DFT results

formula	symmetry	system	method	result	experiment
molybdenum nickel phosphide Mo<sub>2</sub>Ni<sub>6</sub>P<sub>3</sub>	Pmmn	-	r²SCAN	crystallographic density D<sub>x</sub> 8.36 g/cm3; energy relative to competing phases -1 meV per atom; crystal binding energy relative to isolated atoms 4.97 eV/atom; density of states at the Fermi energy 0.62 per eV per atom	Mo2Ni6P3 (orthorhombic): density 7.63 g/cm³ (directly measured density)
Bi<sub>7</sub>VSb<sub>24</sub>S<sub>48</sub>	Cm	-	r2SCAN+rVV10	crystallographic density D<sub>x</sub> 5.00 g/cm3; energy relative to competing phases 38 meV per atom; crystal binding energy relative to isolated atoms 3.31 eV/atom	-
BiNbO4	P-1	-	r²SCAN	crystallographic density D<sub>x</sub> 7.36 g/cm3; energy relative to competing phases 7 meV per atom; crystal binding energy relative to isolated atoms 5.62 eV/atom	BiNbO4 (phase not stated): density 7.297 g/cm³ (from XRD lattice parameters)
silver indium gallium selenide Ag<sub>2</sub>InGaSe<sub>4</sub>	I-4	-	r2SCAN+rVV10	crystallographic density D<sub>x</sub> 5.70 g/cm3; energy relative to competing phases 1 meV per atom; crystal binding energy relative to isolated atoms 3.35 eV/atom	-
calcium silver zinc selenide Ca<sub>7</sub>Ag<sub>16</sub>ZnSe<sub>16</sub>	Cm	NM calculation	r2SCANh	crystallographic density D<sub>x</sub> 5.97 g/cm3	-
Ba<sub>2</sub>CdB<sub>6</sub>O<sub>12</sub>	R-3	-	r²SCAN	crystallographic density D<sub>x</sub> 4.18 g/cm3; energy relative to competing phases -7 meV per atom; crystal binding energy relative to isolated atoms 6.34 eV/atom	-
intermetallic Cs<sub>4</sub>InBi<sub>3</sub>	P2<sub>1</sub>/c	NM calculation	r2SCAN+rVV10	crystallographic density D<sub>x</sub> 5.94 g/cm3; crystal binding energy relative to isolated atoms 2.16 eV/atom	-
titanium tin oxide TiSn<sub>7</sub>O<sub>16</sub>	Pmmm	-	r2SCAN+rVV10	crystallographic density D<sub>x</sub> 6.65 g/cm3; energy relative to competing phases 15 meV per atom; crystal binding energy relative to isolated atoms 5.23 eV/atom	-
La<sub>3</sub>SiN	Pnma	-	r²SCAN	crystallographic density D<sub>x</sub> 6.03 g/cm3; energy relative to competing phases 22 meV per atom; crystal binding energy relative to isolated atoms 5.21 eV/atom; density of states at the Fermi energy 0.82 per eV per atom	-
intermetallic CaHfPt	P4/nmm	-	r²SCAN	crystallographic density D<sub>x</sub> 9.11 g/cm3; energy relative to competing phases 8 meV per atom; crystal binding energy relative to isolated atoms 5.55 eV/atom; density of states at the Fermi energy 0.77 per eV per atom	-
silver palladium telluride AgPd<sub>5</sub>Te<sub>8</sub>	F-43m	-	r²SCAN	crystallographic density D<sub>x</sub> 7.53 g/cm3; energy relative to competing phases 41 meV per atom; crystal binding energy relative to isolated atoms 3.25 eV/atom; density of states at the Fermi energy 0.62 per eV per atom	-
calcium scandium arsenide CaScAs	I4/mmm	-	PBEsol	crystallographic density D<sub>x</sub> 3.85 g/cm3; energy relative to competing phases 34 meV per atom; density of states at the Fermi energy 0.79 per eV per atom	-